Calculated properties

Fe, thin (110)-oriented layer, approx. thickness 10 Å, Ru instead of the outermost Fe by WC -> total magnetic moment per atom 1.46 μB per atom
rutile VO2 [P42/mnm], (001) surface, 7.1 Å film by WC -> total magnetic moment per atom 0.20 μB per atom
fct CoPt, (110) surface plane, 9.4 Å thick film by DFT (PBE) -> total magnetic moment per atom 1.15 μB per atom
TiVS2Se2, 2D sheet by DFT (PBE) -> total magnetic moment per atom 0.10 μB per atom
MnB, thin (001)-oriented layer, ca. 8 Å thick by DFT (LDA) -> total magnetic moment per atom 0.72 μB per atom
CuAl2-type FeSn2, (101) surface plane, 10.2 Å thick film by DFT (LDA) (remark: not the ground state) -> total magnetic moment per atom 0.55 μB per atom
CsFe2As2 [I4/mmm, tetragonal], (101) surface plane, 3.6 Å thick film by PW91 -> total magnetic moment per atom 0.90 μB per atom
FeNi [R-3m, rhombohedral], (11-20) surface plane, 8.8 Å thick film by DFT (PBE) -> total magnetic moment per atom 1.72 μB per atom
NiAs-type CrSb by DFT (PBE) -> total magnetic moment per atom 1.39 μB per atom
Ba2TiMnSb4 [I-4m2, tetragonal] by DFT (PBE) (remark: doubtful) -> total magnetic moment per atom 0.38 μB per atom
tetragonal Sr2NiMoO6 by DFT (PBE) (remark: not the ground state) -> total magnetic moment per atom 0.20 μB per atom
Na2RuO3 [C2/m, monoclinic] by DFT (PBE) -> total magnetic moment per atom 0.33 μB per atom